{"formula": "YSrNO", "sg": "P4/mmm, no. 123", "xc": "DFT (PBEsol)", "remark": "without LO-TO splitting", "highest phonon wavenumber at q = 0 (without LO–TO splitting) [cm⁻¹]": 421}
{"formula": "Pb4CaS5", "sg": "Immm, no. 71", "xc": "DFT (PBEsol)", "electron effective mass [m_0]": 0.25}